DFT results

Within PET-OMat-S (machine-learned potential), cubic Co1 Mo1 (Pm$\bar{3}$m, no. 221) (fixed WMo cell) (remark: without LO-TO splitting) is found to have an ω$_{max}$(Γ) of 107 cm⁻¹.
Within PBEsol, tetragonal Co8 Ta3 Ti1 (P$\bar{4}$m2, no. 115) (biaxially strained by -2% in the (001) plane) is found to have a net spin moment of 0.17 μB per atom.
tetragonal ordered In$_{0.5}$Al$_{0.5}$P (P$\bar{4}$m2, no. 115) (uniaxial [001] strain of -1%) was studied in GW (G0W0 from PBEsol), where its calculated energy band gap equals 2.21 eV. When In0.5Al0.5P (alloy, F-43m) is measured, the smallest direct gap is 2.61 eV (film, 6e+17 carriers per cm³, p-type cladding layer in laser structure, photoreflectance).
triclinic Cs2 K2 Mn3 O5 (P$\bar{1}$, no. 2) was studied in PBE+U, where its mean atomic volume equals 19.5 A^3/atom.
tetragonal Co2 Si2 Zr1 (I4/mmm, no. 139) (biaxially strained by -3% in the (110) plane) was studied in SevenNet-l3i5 (machine-learned potential), where its E(ε) − E(0) equals 25.03 meV per atom and its direction-averaged in-plane stress σ$_{ip}$ (positive for tension) equals -10.04 GPa.
Within PBE, tetragonal Ba2 O6 Ta1 Ti1 (P4/mmm, no. 123) (biaxially strained by +1.2% in the (100) plane) is found to have a calculated energy band gap of 0.00 eV.
Mg6TeSO12 (R-3) was studied in PBEsol (remark: without LO-TO splitting), where its ω$_{max}$(Γ) equals 799 cm⁻¹.
Within PBEsol, an isolated sheet of S8 Sn3 Ti1 (fixed ZrSn$_3$S$_8$ cell) is found to have a harmonic average of the effective mass of holes over crystal directions of 0.324 m0.